Calculations on the gas-phase reaction PMe2F → PMe2 + F with a collision-limit estimate on ωB97M-V//PBE0-D3(BJ) (remark: not checked against measurements) yield a log10 of the upper limit to the high-pressure-limit rate constant (s⁻¹) at 200 °C of -38.5, a log10 of the upper limit to the high-pressure-limit rate constant (s⁻¹) at 300 °C of -28.8 and a log10 of the upper limit to the high-pressure-limit rate constant (s⁻¹) at 400 °C of -22.0.
Calculations on the gas-phase reaction MoCl5(AsH3) → MoCl5 + AsH3 with CCSD(T)//PBE0-D3(BJ) yield a bond dissociation energy at 298 K (as an enthalpy) of 46.8 kJ/mol.
Calculations on a two-atom system of uncharged Ru and Xe in free space (lowest electronic state found, relative to the separated-atom limit) with scalar-relativistic ωB97M-V (remark: not checked against measurements) yield a pair potential V(r) at r = 1.4 Å of 51.29 eV, a pair potential V(r) at r = 1.5 Å of 33.89 eV, a pair potential V(r) at r = 1.6 Å of 22.50 eV, a pair potential V(r) at r = 1.8 Å of 9.541 eV, a pair potential V(r) at r = 2 Å of 3.793 eV and a pair potential V(r) at r = 2.2 Å of 1.332 eV.
Calculations on a Mg atom (in C5H5Mg; bonded to 5 C, and to 3 Co of the surface) of reacted MgCp2 (split into C5H5Mg (on Co) and C5H5 (on Co)) on clean (0001) surface of cobalt (adsorbed at a surface density of 1.19 × 10¹⁴ per cm²) with r2SCAN ΔSCF on r2SCAN+rVV10 geometries (remark: its lab check passed, but had no case like this; its calibration, in a metal, may not carry over; other products may be lower) yield a binding energy of the Mg 2p3/2 photoemission line (zero at the Fermi level, calibrated using one measured line) of 49.93 eV.
Calculations on Br-covered Au(100) at a coverage of 17.8 Br atoms/nm², starting from the clean surface (1.34 nm² supercell) with r2SCAN+rVV10 (remark: a rebuilt layer, which a real surface needn't reach) yield a mean net Bader charge before modification, lifted surface Au atoms bonded to 4 added Br atoms of -0.05 e, a mean q_Bader(Au) after modification, lifted surface Au bonded to 4 added Br atoms of 0.50 e, a mean Au–Au back-bond length before modification (intact bonds, lifted surface Au bonded to 4 added Br) of 2.900 angstrom and an average length of the intact Au–Au back bonds after surface modification, for a lifted surface Au bonded to 4 added Br of 3.340 angstrom.
Calculations on Bi adatom on free-standing monolayer 2H-MoSe2 with rev-vdW-DF2 yield a thermodynamically stable charge state with the Fermi level at mid-gap of 0.00 e.
Calculations on (La,Y):Hf0.5Zr0.5O2, tetragonal P42/nmc, 3.12% La plus 3.12% Y cation-site substitution with compensating vacancies on 1.56% of O sites (no applied stress, one SQS realization with cell contents Hf15Zr15LaYO63) with LDA (remark: not checked against measurements; the tetragonal cell is distorted, and is tetragonal only on average) yield a min(a_pc, b_pc, c_pc) of 5.059 angstrom, an intermediate-length cell edge in the pseudocubic setting of 5.060 angstrom and a longest pseudocubic lattice constant of 5.120 angstrom.
Calculations on the 1/2⟨111⟩ screw dislocation in Mo (Im-3m) (Burgers vector 1/2⟨111⟩, line along ⟨111⟩, dipole array with cores 24 Å apart) with GGA-PBEsol (remark: not checked against measurements) yield an E_core (r_c = b) of 0.388 eV/Å, a dislocation energy per unit length, including core and elastic contributions of 1.213 eV/Å, a pre-logarithmic factor of the dislocation elastic energy of 0.509 eV/Å and a dislocation formation volume per unit length of 2.5 Å³/Å.
With LAK on r2SCAN geometries, we obtain for an O atom (bonded to 2 In and 2 Zn at 2.08 to 2.13 Å) in amorphous In-Ga-Zn oxide (In:Ga:Zn = 3:1:1) (defect-free, quenched sample 4) (remark: such values missed their lab check; a learned potential made the glass) a C_Q (e²qQ/h) of ¹⁷O of 4.00 MHz.
With HISS, we obtain for Pt(Si) in β-silicon nitride (overall spin moment 0 μB when the defect charge is -2, 1 μB when it is -3) (remark: the spin is unsure; such barriers missed their lab check, and real ones can be far lower) a classical barrier to electron trapping by the defect in charge state -2, from configuration-coordinate curves of 1.03 eV, a ΔE_b for e⁻ capture (Marcus), initial charge state -2 of 0.24 eV and a non-radiative hole-capture barrier by Marcus theory, starting from charge state -3 of 1.96 eV.
Calculations on a Zn atom (neighbours O at 1.92, 1.99, 2.06 and 2.16 Å; nearest metal Ga at 2.88 Å; 2.24 Å from the defect) at an O vacancy (charge +2; the missing O was bonded to 1 Ga and 3 Zn; nearest metals Zn at 2.2 Å, Zn at 2.4 Å, Ga at 2.4 Å, Zn at 2.6 Å and Ga at 3.1 Å) in amorphous mixed oxide of indium, gallium and zinc in the atomic proportions 1:1:4 with HSE06 on r2SCAN geometries (remark: such values missed their lab check; a learned potential made the glass) yield a ⁶⁷Zn quadrupole coupling constant (C_Q) of 50.1 MHz and an asymmetry η_Q of the quadrupole coupling tensor of 0.48.
Calculations on Mo(i) migration in tungsten mononitride (Pm-3m) with r²SCAN yield a Q_Bader(Mo), lowest-energy state of 1.39 e, a Mo magnetic moment in the lowest-energy configuration of 0.0 Bohr magnetons, a ΔV_rel (ground state) of 7.8 Å³ and a shortest Mo-N distance in the lowest-energy state of 2.14 angstrom.
With RPBE//rev-vdW-DF2, we obtain for SiH3 adsorbed on Co/Si-terminated CoSi(100) (supercell area of 1.17 nm²) (remark: not checked against measurements; at best metastable in rev-vdW-DF2) an average formation energy per adsorbate at a coverage of 7.7 nm⁻², relative to gas-phase SiH4 and H2 of -0.02 eV and an average formation energy per adsorbate at a coverage of 10.2 nm⁻², relative to gas-phase SiH4 and H2 of 0.56 eV.
With r²SCAN, we obtain for Si(C) in 4H-silicon carbide (P6_3mc) (ground-state configuration in each charge state) (remark: not checked against measurements) a relaxation volume in charge state +1 with the Fermi level at the valence band maximum of 15.0 Å³, a relaxation volume of the defect with charge +1, electron chemical potential at the CBM of 15.4 Å³, a formation energy shift per percent of tensile biaxial (001) strain, q = +1, at E_F = E_V of -379 meV/%, a dE_f/dε for uniaxial stress ∥ [100] (ε > 0 in tension, q = +1, E_F = E_VBM, min. over orientations) of -203 meV/% and a max. dE_f/dε over orientations (uniaxial stress ∥ [100], tensile ε > 0, q = +1, E_F = E_VBM) of -126 meV/%.
With rev-vdW-DF2//r2SCAN+rVV10, we obtain for the reaction Hf(OiPr)4 → Hf(OiPr)3* + OiPr* (Hf(OiPr)4 = tetraisopropoxohafnium) on amorphous MoO3 with 4.1 OH per nm² (a model of molybdenum's native oxide) (1.46 nm² cell) (remark: not checked against measurements; one patch of a glass that a learned potential made) a reaction energy from the separated reactants to the adsorbed products of -1.82 eV.
With HSE06 ΔSCF on r2SCAN+rVV10 geometries, we obtain for a Hf atom (in Cl3Hf; bonded to 3 Cl, and to 3 O of the surface) of the adsorbed product of the step O-H* + HfCl4 → O-HfCl3* + HCl on GaN(0001) with H2O adsorbed on a quarter of the first-layer Ga atoms and OH on all the others (adsorbed at a surface density of 0.95 × 10¹⁴ per cm²) (remark: not checked against measurements; the slab has an unscreened polarization field; the surface is metastable, as it has a lower form; the product may have lower forms; less sure for a transition metal in a compound) a ΔBE(Hf 4f7/2) vs. gas-phase HfCl4 (reference Hf bonded to 4 Cl) of -2.20 eV.
Calculations on oxygen vacancy near the a-Al2O3/a-InGaZnO4 interface (z = 2.4 Å into a-InGaZnO4 (z = 0 at interface 1), bonding neighbors: 2 Ga, 1 Zn) with HSE (remark: one site in one model; a nearby site is lower; a lower state of another sort isn't counted; not converged with the cell's size; a lower structure may be missing; this method missed its lab check) yield an effective correlation energy U_eff at charge state +1 of -0.61 eV.
With r²SCAN, we obtain for Pd(Hf) in monoclinic hafnium oxide (P2_1/c) (ground-state configuration in each charge state) (remark: the supercell may bias an open shell's anisotropy; not checked against measurements) a lowest eigenvalue of the elastic dipole tensor in charge state -1, with the Fermi level at the VBM (positive for lattice expansion) of -1.0 eV, a median eigenvalue of P_ij for q = -1 and E_F = E_v (positive = lattice expansion) of 4.6 eV and a largest principal value of the elastic dipole tensor in charge state -1 with the Fermi level at the VBM (positive for lattice expansion) of 8.4 eV.
With r2SCAN-D4//ωB97X-D3(BJ), we obtain for the gas-phase dissociative ionization e⁻ + NHtBu → tBu⁺ + NH + 2 e⁻ (parent molecule: tert-butylaminyl radical) (remark: not checked against measurements) a thermodynamic threshold energy at 0 K of 9.89 eV.
Calculations on the V(Si)–V(Si) complex in diamond cubic silicon (overall spin moment 0 μB when the defect charge is 0, 1 μB when it is -1) with DD-r2SCAN (remark: may be a broken-symmetry spin state; the spin is unsure; from an extrapolated curve; such barriers missed their lab check, and real ones can be far lower) yield a classical thermal barrier for hole capture from the 1D configuration-coordinate model, starting charge state -1 of 0.51 eV.
With r²SCAN, we obtain for a Zn atom (with a share of the trapped electrons; neighbours O at 1.94 and 2.07 Å; nearest metal Ga at 2.51 Å; 1.57 Å from the defect) at an O vacancy (charge 0; the missing O was bonded to 1 In, 1 Ga and 1 Zn; nearest metals Zn at 1.6 Å, Ga at 1.8 Å, In at 2.5 Å, Zn at 2.6 Å and In at 3.1 Å) in reduced-density amorphous InGaZnO4 (ρ = 5.24 g cm⁻³) (remark: not checked against measurements; a learned potential made the glass; with the core hole its sign may differ) a ΔE_B(Zn 1s, initial state) with respect to the pristine-film Zn average of 0.97 eV and a Zn 1s BE shift (initial state only, same atom, defective minus pristine) of 0.46 eV.
With scalar-relativistic ωB97M-V, we obtain for a two-atom system of uncharged Mg and Cd in free space (lowest electronic state found, head-on collision, vs. center-of-mass energy) (remark: not checked against measurements) a minimum internuclear distance at a collision energy of 1000 eV of 0.517 angstrom and a minimum internuclear distance at a collision energy of 3000 eV of 0.347 angstrom.
With LDA, we obtain for a 3-layer stack of WSi2N4 in AbBcBbA BcCaCcB CbBaBbC stacking (sites lettered from the bottom, anions in capitals) (remark: not checked against measurements) a lattice constant a (taken from the isolated layer and kept fixed) of 2.885 angstrom, a potential step (top vacuum minus bottom vacuum) of 139.7 mV and a 2D polarization P_z (+z upward, normal to the layers) of 1.237 pC/m.
Calculations on the reaction Ti(CH3)* + 3 F* → Ti vacancy + TiF3(CH3)(g) at a top Ti atom (originally bonded to 4 O and 2 F) on fluorinated anatase TiO2(101), with 10.3 F per nm² (1.16 nm² supercell) with RPBE//r2SCAN+rVV10 (remark: not checked against measurements; a state may be metastable) yield a desorption energy (E_des) of the etch product of 1.14 eV.